- dissociative attachment of a free electron to SiHClBr2 (gas phase, products SiClBr2⁻ and H): CCSD(T)//ωB97X-D3(BJ) (remark: not checked against measurements) E_th (thermochemical, 0 K) 0.75 eV
- the gas-phase dissociative electron attachment e⁻ + AlH(CF3) → Al(CF3)⁻ + H: ωB97M-V//ωB97X-D3(BJ) (remark: not checked against measurements) E_th (thermochemical, 0 K) 1.20 eV
- gas-phase dissociative electron attachment e⁻ + n-C4F9 → n-C3F7 + CF2⁻, parent molecule: nonafluorobutyl radical: r²SCAN-D4//ωB97X-D3(BJ) (remark: not checked against measurements) E_th (thermochemical, 0 K) 1.93 eV
- dissociative electron capture by gaseous WOF2 to give WOF + F⁻: B2GP-PLYP-D3(BJ)//ωB97X-D3(BJ) (remark: not checked against measurements) E_th (thermochemical, 0 K) 2.85 eV
- gas-phase reaction e + MnH(CO)2 → Mn(CO)2 + H⁺ + 2e: CCSD(T)//ωB97X-D3(BJ) (remark: not checked against measurements; a ground state's spin is unsure; spin-contaminated) E_th (thermochemical, 0 K) 16.10 eV
- gas-phase dissociative electron attachment e⁻ + Si(O)Me2 → SiMe2⁻ + O: ωB97M-V//ωB97X-D3(BJ) (remark: not checked against measurements) E_th (thermochemical, 0 K) 6.20 eV
- the gas-phase dissociative electron attachment e⁻ + MeCpH → C5H5⁻ (SMILES [C]1=CC=CC1) + CH3, parent molecule: 1-methylcyclopentadiene: PBE0-D3(BJ)//ωB97X-D3(BJ) (remark: not checked against measurements) E_th (thermochemical, 0 K) 3.46 eV
- dissociative electron capture by gaseous GeF2Br to give GeFBr + F⁻: PBE0-D3(BJ)//ωB97X-D3(BJ) (remark: not checked against measurements) E_th (thermochemical, 0 K) -0.13 eV
- gas-phase negative-ion formation process ZnO + e⁻ → O⁻ + Zn: B2GP-PLYP-D3(BJ)//ωB97X-D3(BJ) (remark: not checked against measurements; the neutral has a lower form) E_th (thermochemical, 0 K) -0.32 eV
- dissociative electron capture by gaseous SiH(OSiH3) to give Si(OSiH3) + H⁻: ωB97M-V//ωB97X-D3(BJ) (remark: not checked against measurements) E_th (thermochemical, 0 K) 2.42 eV
- Cl⁻ formation from gaseous SiCl3(SH) by electron-induced ion-pair dissociation, leaving SiCl2(SH)⁺: PBE0-D3(BJ)//ωB97X-D3(BJ) (remark: not checked against measurements) E_th (thermochemical, 0 K) 8.46 eV
- the gas-phase dissociative electron attachment e⁻ + GaH2(OEt) → GaH2 + OEt⁻: PBE0-D3(BJ)//ωB97X-D3(BJ) (remark: not checked against measurements) E_th (thermochemical, 0 K) 2.32 eV
- gas-phase dissociative ionization e⁻ + HfCpBr → HfCp + Br⁺ + 2 e⁻: r²SCAN-D4//ωB97X-D3(BJ) (remark: not checked against measurements; a ground state's spin is unsure) E_th (thermochemical, 0 K) 16.74 eV
- the gas-phase dissociative ionization e⁻ + SnH3(NHMe) → SnH2(NHMe)⁺ + H + 2 e⁻: r²SCAN-D4//ωB97X-D3(BJ) (remark: not checked against measurements) E_th (thermochemical, 0 K) 9.71 eV
- gas-phase dissociative electron attachment e⁻ + ZnEt(NHMe) → Zn(NHMe) + C2H5⁻: B2GP-PLYP-D3(BJ)//ωB97X-D3(BJ) (remark: not checked against measurements) E_th (thermochemical, 0 K) 3.25 eV
- gas-phase dissociative ionization e⁻ + AlMe(nBu) → AlMe⁺ + nBu + 2 e⁻: B2GP-PLYP-D3(BJ)//ωB97X-D3(BJ) (remark: not checked against measurements) E_th (thermochemical, 0 K) 9.34 eV
- dissociative attachment of a free electron to H2NO (gas phase, products HNO⁻ and H): r²SCAN-D4//ωB97X-D3(BJ) (remark: not checked against measurements) E_th (thermochemical, 0 K) 2.37 eV
- dissociative electron capture by SnF(NH2)3 in the gas phase giving SnF(NH2)2 + NH2⁻: r²SCAN-D4//ωB97X-D3(BJ) (remark: not checked against measurements) E_th (thermochemical, 0 K) 2.24 eV
- dissociative electron ionisation of isolated SnCl2(NH3) (products: SnCl2, NH3⁺, 2 e⁻): PBE0-D3(BJ)//ωB97X-D3(BJ) (remark: not checked against measurements) E_th (thermochemical, 0 K) 10.94 eV
- gas-phase dissociative electron attachment e⁻ + SiI(OMe)3 → SiI(OMe)2⁻ + OCH3: PBE0-D3(BJ)//ωB97X-D3(BJ) (remark: not checked against measurements) E_th (thermochemical, 0 K) 2.56 eV
- gas-phase dissociative electron attachment e⁻ + Ru(CO)4(CNMe) → Ru(CO)4 + CNMe⁻ (as loosely held pieces), CNMe: methyl isocyanide: B2GP-PLYP-D3(BJ)//ωB97X-D3(BJ) (remark: not checked against measurements) E_th (thermochemical, 0 K) 1.93 eV
- the gas-phase dissociative ionization e⁻ + SiMe(vinyl) → Si(vinyl)⁺ + CH3 + 2 e⁻: PBE0-D3(BJ)//ωB97X-D3(BJ) (remark: not checked against measurements) E_th (thermochemical, 0 K) 9.90 eV
- gas-phase ion-pair dissociation e⁻ + CH3CHF2 → CHF2CH2⁺ (rearranged) + H⁻ + e⁻, parent molecule: 1,1-difluoroethane: CCSD(T)//ωB97X-D3(BJ) (remark: not checked against measurements) E_th (thermochemical, 0 K) 11.34 eV
- gas-phase dissociative electron attachment e⁻ + Hf(EtCp)(NMe2) → Hf(EtCp)⁻ + NMe2: ωB97M-V//ωB97X-D3(BJ) (remark: not checked against measurements; spin-contaminated; a ground state's spin is unsure) E_th (thermochemical, 0 K) 3.64 eV
- ion-pair production in the gas phase (e + Mo(SiH3)F5 → SiH3⁺ + MoF5⁻ + e): r²SCAN-D4//ωB97X-D3(BJ) (remark: not checked against measurements) E_th (thermochemical, 0 K) 6.50 eV
- gas-phase dissociative electron attachment e⁻ + V(OiPr)2 → V(OiPr) + OiPr⁻: r²SCAN-D4//ωB97X-D3(BJ) (remark: not checked against measurements) E_th (thermochemical, 0 K) 3.03 eV
- the gas-phase dissociative electron attachment e⁻ + IrCl2Br → IrCl2⁻ + Br: B2GP-PLYP-D3(BJ)//ωB97X-D3(BJ) (remark: not checked against measurements) E_th (thermochemical, 0 K) -0.96 eV
- gas-phase ion-pair formation e⁻ + Ti(NH2)3(NMe2) → Ti(NH2)3⁺ + NMe2⁻ + e⁻: PBE0-D3(BJ)//ωB97X-D3(BJ) (remark: not checked against measurements) E_th (thermochemical, 0 K) 9.04 eV
- gas-phase dissociative electron attachment e⁻ + TiEtCl → TiEt⁻ + Cl: ωB97M-V//ωB97X-D3(BJ) (remark: not checked against measurements) E_th (thermochemical, 0 K) 4.31 eV
- the gas-phase dissociative electron attachment e⁻ + SiHFClBr → SiHFBr + Cl⁻: PBE0-D3(BJ)//ωB97X-D3(BJ) (remark: not checked against measurements) E_th (thermochemical, 0 K) 1.18 eV
- gas-phase dissociative ionization e⁻ + GaCl2(NMe3) → GaCl2 + NMe3⁺ + 2 e⁻: PBE0-D3(BJ)//ωB97X-D3(BJ) (remark: not checked against measurements) E_th (thermochemical, 0 K) 8.75 eV
- gas-phase dissociative ionization e⁻ + AlMe(NMe3) → AlMe⁺ + NMe3 + 2 e⁻: B2GP-PLYP-D3(BJ)//ωB97X-D3(BJ) (remark: not checked against measurements) E_th (thermochemical, 0 K) 8.24 eV